First-principles data

the aqueous reaction of water with the SiO2 model cluster Si(OH)2F-OSi(OH)3 that breaks the Si–O bond (2 additional explicit water molecules, pure water, associative mechanism) was studied in LC-ωPBE-D3(BJ)/SMD//B3LYP-D4 (remark: this method missed its lab check; the change with temperature is unreliable), where its log10 of the reaction rate per bond in 1/s from the Eyring equation for pure water at 80 °C equals 2.4 and its log10 of the reaction rate per bond in 1/s from the Eyring equation for pure water at 160 °C equals 2.4.

wurtzite ZnO with Be on 8.33% of the cation sites ((0001) film at +3% biaxial strain, one quasi-random Zn44Be4O48 cell, lowest unconstrained path found for polarization reversal in 48 formula units) was studied in r²SCAN+rVV10, where its V‡ per cation site equals 23.08 Å3, its axial ratio c/a of the saddle-point configuration equals 1.519 and its calculated E_gap (at the transition state) equals 1.49 eV.

A nearest-neighbor B_{Si}–Ti_{Hf} pair in HfSiO4 [I4_1/amd] (charge state -1) was studied in r2SCAN meta-GGA (remark: such values missed their lab check), where its Si 2p initial-state CLS (binding-energy scale, perfect-crystal reference) of one atom at a distance of 4.7 Å from the defect centre equals -0.61 eV.

Within optB88-vdW//rev-vdW-DF2, adsorbed CH3OH → adsorbed CH2OH + adsorbed H on Rh(111) bearing 2.5 Me-amd ligands per nm² (1.57 nm² cell, Me-amd: N,N'-dimethylacetamidinate) (remark: the same calculation in rev-vdW-DF2 missed its lab check on clean surfaces' barriers; any barrier to entering the layer is left out) is found to have an apparent activation energy relative to the gas-phase reactant of 0.09 eV.

Within PBEsol on r²SCAN geometries, substitutional antimony on an titanium site in a-Ti42Si8N50 (site average) (remark: not checked against measurements; a learned potential made the glass; some hops end in hardly any well; sites were chosen for an easy hop of the host's atom) is found to have an energy barrier for hopping into an adjacent Ti vacancy of 0.55 eV.

The etch step *InCl2 + HCl(g) → *InCl2-Cl + H (on 1 O) (HCl splitting its H-Cl bond; once the site has reacted with 2 HCl) on pristine (111) facet of bixbyite-phase In2O3 (cell area 1.78 nm²) was studied in r²SCAN+rVV10 (remark: the reference surface relaxed to a lower form; so low a frequency is only rough), where its lower bound on the wavenumber of the unstable (imaginary) mode at the TS equals 67 1/cm.

HI* → H* + I* on Al-terminated Ni2Al3(10-11) was studied in r²SCAN+rVV10//rev-vdW-DF2 (remark: the same calculation in rev-vdW-DF2 missed its lab check; the saddle is mainly another motion than the bond's breaking), where its forward barrier Ea,fwd, referenced to the adsorbed reactant equals 0.01 eV and its apparent activation energy relative to the gas-phase reactant equals -0.39 eV.

Within transition-state theory on RPBE//r²SCAN+rVV10, the etch step (*Si)3Si(CH3) + HCl(g) → (*Si)2SiCl(CH3) + *SiH (HCl breaking the Si-Si back bond) on H-terminated Si(111) (one H per surface Si atom) (cell area 1.15 nm²) (remark: r2SCAN+rVV10 missed its lab check on barriers; a lower path may exist) is found to have a log10(r/s⁻¹) for barrier crossing per vacant site from the gas at 1 Torr and 25 °C of -33.6, a log10(r/s⁻¹) for barrier crossing per vacant site from the gas at 1 Torr and 250 °C of -17.9 and a log10(r/s⁻¹) for barrier crossing per vacant site from the gas at 1 Torr and 600 °C of -9.4.

Within PBE0-D3(BJ)/SMD//B3LYP-D4, the cleavage of the Si–O bond in the Hf silicate model cluster SiF3-OHf(OH)3 by aqueous OH⁻ (microsolvated by 3 extra waters, 1 mol/L etchant, associative route, not the most favorable path found) (remark: this method missed its lab check; the metal has fewer neighbors than in many solids, so may react far more easily than its film; the metal may hold too few waters; forms with a further bridge, which can be much lower, were left out) is found to have a ΔG‡ at 25 °C (maximum rise in G from the reactants or any prior minimum) of 59.4 kJ mol⁻¹.

An O atom (in O2; bonded to O; accepting an H bond from N) of reacted O3 (split into O2 (on Si) and H2NO (with NH2 from the slab, with no bond to the surface)) on amorphous Si2N2O terminated with 1.7 NH2, 3.4 OH and 3.4 NH per nm² (surface concentration Γ = 0.85 nm⁻²) was studied in r²SCAN on r²SCAN+rVV10 geometries (remark: one small patch, and a learned potential made the glass; the surface is metastable, as it has a lower form; other products may be lower), where its ground-state QTAIM charge of O equals -0.28 e.

the loss of one F atom from adsorbed MoF6 to the Mo(321) surface, leaving MoF5* and F*, at a CO precoverage of 7.2 per nm² (supercell area of 1.11 nm²) was studied in r²SCAN+rVV10//rev-vdW-DF2 (remark: the same calculation in rev-vdW-DF2 missed its lab check on clean surfaces' barriers; the layer rearranges into a higher form than its reference, and a lower one may exist), where its apparent activation energy relative to the gas-phase reactant equals -2.15 eV.

An In atom (bonded to 5 O at 2.07 to 2.15 Å) (the lower in coupling of 2 such) in amorphous In-Zn-O with In:Zn = 5:1 (quenched, defect-free, sample ID 4) was studied in r²SCAN with semicore states (remark: such values missed their lab check, which had only other elements; a learned potential made the glass), where its C_Q(¹¹⁵In) equals -103 MHz.

Within DFT-LDA, rutile TiO2 with 1 Ti replaced by V and 1 O by N in a supercell of 16 formula units (most stable arrangement identified, unstressed, Cm (No. 8), ideal rutile frame with a ≤ b, mechanically clamped monodomain at 0 K) (remark: the same calculation in r2SCAN+rVV10 missed its lab check; the cell is polar, so this may be a frozen ferroelectric's response; undoped rutile TiO2 comes out much too soft) is found to have a dielectric constant along c between fields of ±1 MV/cm of 223, an induced polarization P_ind at E = 1 MV/cm (along c, stiffer polarity) of 16.90 μC/cm², a capacitive energy density on charging to 1 MV/cm along +c or −c, whichever is dielectrically stiffer of 7.63 J/cm³, a P(1 MV/cm) − P(0) along c in the softer sense of 22.40 μC/cm² and a U_stored (E = 1 MV/cm, E ∥ c, softer polarity) of 10.72 J/cm³.

Within HSE06 hybrid DFT, Ag on Si's site in α-quartz SiO2 [P3221] (charge +1, spin 1, about C1 symmetry, nucleus: Ag with 4 O at 1.89 to 2.23 Å, part of the defect, 2.23 Å from the atom with the most spin) (remark: transition-metal guests' couplings missed their lab check; a lower, rearranged state exists; may be spin-contaminated; the orbital term is left out, and may be large) is found to have a silver-107 anisotropic hyperfine interaction parameter b (with A∥ = a + 2b) of 3.57 MHz.

A Ga atom (bonded to 4 O; 2.52 Å from the defect) at interstitial H (charge -1; as H on metal; nearest metals In at 1.8 Å, Ga at 2.2 Å, Ga at 2.5 Å, Ga at 2.7 Å and In at 2.8 Å) in amorphous oxide with a metal composition of In:Ga:Zn = 1:4:1 was studied in HSE06 on r²SCAN geometries (remark: such values missed their lab check; a learned potential made the glass; usually not the lowest form at this charge; includes a lasting rearrangement of the glass), where its ⁷¹Ga quadrupole coupling constant (C_Q) equals 18.1 MHz.

Within rev-vdW-DF2//r²SCAN+rVV10, the etch step HBr(g) → Br (on 1 Hf) + H (on 1 O), with the surface's H-O formed, and O-H parted (HBr splitting its H-Br bond, starting over Hf and O) on hydroxylated m-HfO2(-111) with 2.3 terminal and 2.3 bridging OH/nm² (1.31 nm² supercell) (remark: not checked against measurements) is found to have a binding energy of the reactant on the surface before reaction (negative if bound) of -0.52 eV and a reaction energy from the separated reactants to the product of -1.50 eV.

Within DD-RSH-CAM, Mn on Sc's site in ScAl7N8 [Cm] (an ordered alloy) is found to have a shortest Mn–N separation, defect charge 0 of 1.91 Å, a Mn dopant offset from the lattice site at q = 0 of 0.04 Å, a shortest Mn–N separation, defect charge -1 of 2.06 Å and a Mn dopant offset from the lattice site at q = -1 of 0.06 Å.

A top Ni atom (originally bonded to 5 O) carrying 2 Cl and 2 PMe3 (the surface has 2 H on its O atoms) on pristine NiO(100) surface (1.38 nm² supercell) was studied in r²SCAN+rVV10, where its q_Bader(Ni) equals 0.85 e, its combined Bader charge of the ligands equals -0.88 e, its Δz(Ni), outward positive equals 2.24 Å, its smallest bond length linking the nickel atom to the surface equals 1.97 Å and its Nb(Ni–surface), remaining equals 1.

an individual Zr atom on the (10-10) surface of Ru was studied in DFT (PBEsol), where its nearest-neighbor Ru distance at the saddle point of the minimum-barrier hop equals 2.40 Å, its perpendicular height at the transition state for the most favourable hop, referenced to the clean surface's highest atom equals 1.54 Å, its atoms-in-molecules (AIM) charge at the saddle point of the minimum-barrier hop equals 1.18 e and its absolute value of the Hirshfeld-projected spin moment on the adatom, easiest-hop TS equals 0.00 Bohr magnetons.

The etch step (*C)Si(OH)3 + H2O(g) → *CH + Si(OH)4(g) (H2O breaking the last Si-C back bond; once the site has reacted with 2 H2O) on H-terminated 4H-SiC(0001) (one H per surface Si atom) (cell area 0.98 nm²) was studied in r²SCAN+rVV10 (remark: may include the relief of strain in an etched pit; on the hexagonally stacked one of this polytype's two terraces), where its highest occupied orbital energy ε_HOMO of the slab relative to E_vac (post-step, any volatile product removed) equals -6.03 eV, its slab LUMO energy vs. vacuum after reaction, with any gas-phase product removed equals -3.24 eV and its change in supercell dipole along the outward surface normal, from the pre-reaction surface to the post-reaction surface free of gaseous products equals -0.20 e Å.

A nearest-neighbor F_{O}–V_{Mg} pair in rocksalt MgO (charge +2, spin 3/2, about C2v symmetry, nucleus: Mg with 6 O at 2.00 to 2.25 Å, 2.25 Å from the atom with the most spin, mean of 2 alike) was studied in DD-PBE0 on HSE06 geometries (remark: HSE06, which gave the structure, may spread the hole too far), where its ²⁵Mg NQCC equals 6.79 MHz and its net spin within the atom's Voronoi cell equals 0.008 electrons.

Nb on Ge's site in diamond-cubic Ge [Fd-3m] (charge +1, Nb relaxed off the site, like an interstitial beside a vacancy) was studied in DFT (PBEsol) (remark: rough, as its electronic state depends on the k-points; the host's gap nearly or wholly closes in this functional; rough, as an atom is too loosely held to be harmonic; the force constants are rough; sensitive to a small gap between the defect's levels), where its on-site IFC of Nb (softest axis) equals 11.1 eV/Å², its on-site IFC of Nb (intermediate axis) equals 13.3 eV/Å² and its on-site spring constant k_max of niobium in the direction of greatest stiffness equals 14.8 eV/Å².

Within BEEF-vdW on rescaled rev-vdW-DF2 geometries, a ferromagnetic Ni(100) slab with one I-for-Ni substitution 5.2 Å below the surface (remark: the same calculation in rev-vdW-DF2 missed its lab check on pure metals) is found to have a substitution energy with I referenced to HI(g) − ½ H2(g) and Ni to ferromagnetic bulk Ni of 2.23 eV.

Within r²SCAN on r²SCAN+rVV10 geometries, a surface O atom (bonded to H and 2 Zn; 0.2 Å above the adsorbate-free surface's top heavy atom; one of 2 alike) beside intact adsorbed pyridine on hydroxylated wurtzite ZnO(0001) surface with 5.6 OH per nm² in bridge sites (surface concentration Γ = 0.92 nm⁻²) (remark: the slab has an unscreened polarization field; a bond of the surface opens) is found to have a ground-state QTAIM charge of O of -1.27 e, a Bader charge on core-ionised O, counting the hole's positive charge of -0.80 e and a spread of the O 1s initial-state shifts across like atoms (highest minus lowest) of 0.05 eV.

Within HSE06 on r²SCAN geometries, an In atom (bonded to 6 O; 4.00 Å from the defect) at an O vacancy with one H 3.3 Å away (charge -1; as H on metal; the missing O was bonded to 2 Ga and 1 Zn; the metals nearest to the vacant site are Ga at 1.6 Å, In at 2.0 Å, Ga at 2.2 Å, Zn at 3.3 Å and In at 3.7 Å) in amorphous oxide with a metal composition of In:Ga:Zn = 10:1:1 (remark: such values missed their lab check, which had only other elements; a learned potential made the glass; it may ionize in a larger cell; metals trap two of the electrons, and in HSE06 such forms are almost never as stable as charge +1; includes a lasting rearrangement of the glass) is found to have a C_Q(¹¹⁵In) of -113 MHz.

Within G0W0@ωB97X-D3(BJ)//ωB97X-D3(BJ), gaseous CoCp(CO)(NH3) (name: ammine(carbonyl)(cyclopentadienyl)cobalt) (remark: not checked against measurements; a ground state's spin is unsure) is found to have a binding energy of occupied level 1, counted from the highest, with levels of like energy grouped of 6.3 eV, a binding energy of occupied level 2, counted from the highest, with levels of like energy grouped of 6.7 eV, a binding energy of occupied level 3, counted from the highest, with levels of like energy grouped of 6.9 eV, a binding energy of occupied level 4, counted from the highest, with levels of like energy grouped of 7.2 eV, a binding energy of occupied level 5, counted from the highest, with levels of like energy grouped of 7.6 eV and a binding energy of occupied level 6, counted from the highest, with levels of like energy grouped of 7.9 eV.

Within HSE06 hybrid DFT, the point defect Cl_{N} in wurtzite AlN (total spin moment of 0 μB in the +2 charge state and 1 μB in the +1 charge state) (remark: such values missed their lab check) is found to have an energy released on relaxing charge state +2 from the equilibrium geometry of charge state +1 to its own of 1.37 eV, a SHR in charge state +2, from the geometry of charge state +1 of 24, an effective vibrational quantum ħΩ at charge +2 along the generalized coordinate Q between charge states +2 and +1 of 52 meV, an effective vibrational quantum ħΩ at charge +1 along the generalized coordinate Q between charge states +2 and +1 of 55 meV and an emission bandwidth at 0 K for hole capture by a center of charge +1 of 0.68 eV.

Within rev-vdW-DF2, the reaction Si2H6* → 2 SiH3* on Si-terminated tetragonal WSi2(112) precovered with 9.6 CO per nm² (supercell area of 1.24 nm²) (remark: this method missed its lab check on clean surfaces' barriers; the layer has a lower arrangement that the search missed; the saddle has no imaginary mode on a rigid slab; the surface itself rearranges; counts from the reactant's rearranged layer; the top may be too high, as its layer is in a higher form than the reactant's; the search may have missed a lower arrangement of the layer; may include a further rebuilding of the surface; the layer is metastable; DFT didn't follow the whole path) is found to have an apparent activation energy relative to the gas-phase reactant of 1.44 eV and a change in transition-state energy from the clean surface, with both energies relative to the gas of 1.28 eV.

Within r²SCAN+rVV10, one He atom in glassy As2Se3 (guest stationary in the most stable position of one cell, its centre 3.27 Å from the nearest atom of the empty glass, nearest guest–host pair He–Se at 3.38 Å) (remark: a learned potential made the glass) is found to have a harmonic vibrational frequency of the guest's highest mode with the glass atoms frozen of 140 1/cm and a 2nd highest harmonic vibrational wavenumber of the guest in the rigid glass of 90 1/cm.

A Si atom (bonded to 4 O, and to Si of the surface) of intact adsorbed Si(OEt)4 on bare (001) surface of C54-TiSi2 (surface concentration Γ = 0.64 nm⁻²) was studied in PBEsol ΔSCF on r²SCAN+rVV10 geometries (remark: not checked against measurements; the thin slab distorts; the surface is metastable, as it has a lower form), where its core-level Si 2p3/2 binding-energy shift (relative to Si bonded to 4 O in gaseous Si(OEt)4, after adding the adsorbate-free surface's work function) equals -1.98 eV.

Within HSE06 hybrid DFT, a nearest-neighbor La_{Zr}–N_{O} pair in monoclinic ZrO2 [P2_1/c] (charge +1, spin 1/2, on the O site with 3 Zr at a mean 2.09 Å, about C1 symmetry, nucleus: La with 6 O at 2.24 to 2.44 Å and 1 N at 2.94 Å, part of the defect, 2.94 Å from the atom with the most spin) is found to have a net spin within the atom's Voronoi cell of 0.001 electrons.

A nearest-neighbor Si_{Y}–V_{Y} pair in cubic Y2O3 [Ia-3] (global-minimum configuration found for each charge state) was studied in r2SCAN meta-GGA (remark: not checked against measurements), where its relaxation volume for q = -2, EF at the VBM equals -3.6 Å3, its relaxation volume in charge state -2 with the Fermi level at the conduction band minimum equals -12.3 Å3, its lowest (most negative or least positive) strain derivative of the formation energy among defect orientations, (001) biaxial tension, charge state -2, Fermi level at the valence band maximum equals -74 meV/%, its maximum dE_f/dε over defect orientations for biaxial tensile strain in the (001) plane, q = -2, EF at the VBM equals 101 meV/%, its strain derivative of the defect formation energy for uniaxial stress along [110] (tensile strain positive), charge state -2, EF at the VBM, minimum over defect orientations equals -36 meV/% and its strain coefficient of the formation energy (tension positive) for uniaxial loading along [110] with free lateral relaxation, most positive over orientations, charge -2, Fermi level at EV equals 55 meV/%.